| Compound | Symmetry | Case | Method | Remark | Result |
|---|---|---|---|---|---|
| Al3PAs2 | I-4m2 | -0.8% biaxial strain in the (110) plane | PBEsol | without LO-TO splitting | highest optical phonon frequency at Γ 425 1/cm |
| NiK2Sr2O2S2 | I4/mmm | in the Sr2K2NiO2Se2 lattice | PBEsol | - | magnetic moment per atom 0.13 Bohr magnetons per atom |
| InAlCd4Sr2Si2 | C2 | 1.5 GPa | r2SCAN+D4 | - | calculated Eg 0.00 eV |
| In4BSb5 | Imm2 | -0.5% biaxial strain in the (001) plane | r²SCAN | - | DOS near EF (about ±0.2 eV) 0.035 states/eV per atom; total energy per atom referenced to zero strain 0.357 meV/atom; average in-plane normal stress (+ tensile, − compressive) -0.370 GPa |